First-principles data

t-phase HfO₂ (space group P42/nmc) with 6.25 cation% Si and 6.25 cation% Ti, fully relaxed Hf₂₈Si₂Ti₂O₆₄ supercell, one special quasi-random structure
functional: PBEsol
remark: the same calculation in r2SCAN+rVV10 missed its lab check; the polar phase is strongly distorted; the tetragonal cell is distorted, and is tetragonal only on average
energy relative to the polar o-phase (Pca2_1): -14.8 meV per formula unit

non-polar orthorhombic (Pbcn) HfO2 with Tb on 6.25% of the cation sites and compensating vacancies on 1.56% of the O sites, stress-free, one quasi-random Hf30Tb2O63 cell
functional: r2SCAN+rVV10
remark: not checked against measurements
energy relative to the polar o-phase (Pca2_1): 88.4 meV per formula unit

t-phase ZrO₂ (space group P42/nmc) with 6.25 cation% Ca and 12.5 cation% Ta, fully relaxed Zr₂₆Ta₄Ca₂O₆₄ supercell, one special quasi-random structure
functional: r2SCAN+rVV10
remark: this method missed its lab check
energy relative to the polar o-phase (Pca2_1): 20.7 meV per formula unit

(Ba, Ta) co-doped monoclinic ZrO₂ (P21/c) with 6.25% Ba and 12.5% Ta on the cation sites, fully relaxed Zr₂₆Ta₄Ba₂O₆₄ supercell, one special quasi-random structure
functional: LDA
remark: not checked against measurements
energy relative to the polar o-phase (Pca2_1): -42.0 meV per formula unit

antipolar orthorhombic (Pbca) HfO₂ with Y on 6.25% of the cation sites and compensating vacancies on 1.56% of the O sites, the dopants filling adjacent cation planes in turn normal to the polar phase's c axis, relaxed lattice, Hf₃₀Y₂O₆₃ simulation cell
functional: r2SCAN
remark: not checked against measurements
energy relative to the polar o-phase (Pca2_1): -15.2 meV per formula unit

P21/c HfO₂ co-doped with 12.5% Gd and 6.25% Si on the cation sublattice, charge-compensated by vacancies on 3.12% of O sites, fully relaxed Hf₂₆Gd₄Si₂O₆₂ supercell, one special quasi-random structure
functional: HSE06 on r2SCAN+rVV10 geometries
remark: not checked against measurements; the polar phase is strongly distorted
energy relative to the polar o-phase (Pca2_1): -24.7 meV per formula unit

antipolar orthorhombic (Pbca) Hf0.5Zr0.5O2 with Na on 6.25% of the cation sites and compensating vacancies on 4.69% of the O sites, stress-free, one quasi-random Hf15Zr15Na2O61 cell
functional: r2SCAN+rVV10
remark: not checked against measurements
energy relative to the polar o-phase (Pca2_1): -26.9 meV per formula unit

t-phase HfO₂ (space group P42/nmc) with 3.12 cation% Ba and 6.25 cation% Ta, fully relaxed Hf₂₉Ta₂BaO₆₄ supercell, one special quasi-random structure
functional: LDA
remark: the same calculation in r2SCAN+rVV10 missed its lab check; the tetragonal cell is distorted, and is tetragonal only on average
energy relative to the polar o-phase (Pca2_1): 39.5 meV per formula unit